Computed values

When a neutral S vacancy in AsS2 [P21] (2a site (0.36, 0.79, 0.69), S-rich conditions) is calculated with r2SCAN+rVV10, the formation energy is 0.19 eV.
We ran r2SCAN on a neutral S vacancy in indium monosulfide (InS) [Pnnm] (μ_S at the S-rich limit) and found that its formation energy is 2.57 eV.
When a neutral Ni vacancy in YNi3Al9 [R32] (μ_Ni at the Ni-rich limit) is calculated with r2SCAN, the formation energy is 2.92 eV.
When a neutral Rh vacancy in B2 rhodium aluminide (μ_Rh at the Rh-rich limit) is calculated with r2SCAN, the formation energy is 2.02 eV.
We ran r2SCAN+U on a neutral B vacancy in MnBO3 [C2/c] (μ_B at the B-rich limit) and found that its formation energy is 8.71 eV.
When a neutral S vacancy in CuMg2InS4 [I-42m] (μ_S at the S-rich limit) is calculated with r2SCAN, the formation energy is 3.16 eV.
We ran r2SCAN on a neutral O vacancy in Ba3Mo2O9 [R-3c] (site 18e at 0.85 0 0.25, O-rich) and found that its formation energy is 3.92 eV.
We ran r2SCAN on a neutral O vacancy in Sr4Zr4O11 [Pm] (site 1a at 0.57 0 0.95, O-rich) and found that its formation energy is 6.52 eV.